{"compound": "KScBi2O6", "space_group": "R3, no. 146", "system": "ordered, space group R3, 100% unlike pairs", "method": "PBEsol", "average volume per atom [A^3/atom]": 14.9}
{"compound": "Au4GeSb3", "space_group": "Pm-3m, no. 221", "method": "PBEsol", "bulk modulus B0 [GPa]": 99}
{"compound": "CaNi3CuB", "space_group": "P6/mmm, no. 191", "method": "SevenNet-0 (machine-learned potential)", "elastic constant C44 [GPa]": 46.72, "Poisson's ratio (Voigt–Reuss–Hill average)": 0.335, "aggregate compressional wave velocity VP [km s⁻¹]": 5.425, "transverse elastic wave velocity in the polycrystal [km s⁻¹]": 2.705, "elastic-constant Debye temperature TD [K]": 384.7}
{"compound": "PdAg", "space_group": "P2_1/m, no. 11", "system": "keeping the AuAg lattice", "method": "PBEsol", "electronic DOS in a window of about ±0.2 eV centered on the Fermi energy [states/eV per atom]": 0.508, "mean Fermi velocity ⟨vF⟩ [10⁵ m/s]": 5.384, "G_Hill [GPa]": 33.41, "VRH Young's modulus [GPa]": 90.00, "Poisson's ratio (Voigt–Reuss–Hill average)": 0.347, "aggregate compressional wave velocity VP [km s⁻¹]": 3.670}